Simulation summary

HSE12 run on ScMnFeCoC (space group Pmmm) finished: calculated bandgap = 0.00 eV
TASK run on ZnCd2MgS4 (space group P-42m, tetragonal) finished: calculated bandgap = 3.38 eV
GGA-PBEsol run on Sc4KCs3Te8 (space group Imm2, orthorhombic) finished: calculated bandgap = 0.70 eV
HISS run on Au6Ca2Sb (space group P-3m1, trigonal) finished: calculated bandgap = 0.00 eV